{"compound": "orthorhombic HgZn3S2Se2", "space_group": "Amm2", "system": "Sb(S) defect (next to 4 Zn), 12.5% Sb", "method": "HSE06", "remark": "doubtful: a missing or small moment may come from starting with too little spin, or none", "calculated E_LUMO − E_HOMO [eV]": 0.000, "total magnetic moment per cell [Bohr magnetons]": 0.000, "largest single-site spin moment (m_max) [Bohr magnetons]": 0.000}
{"compound": "CsCl-type CsH", "space_group": "Pm-3m", "system": "(110) facet, 21.8 Å film", "method": "PET-MAD-S 1.6 (machine-learned potential)", "E_surf [J/m^2]": 0.2}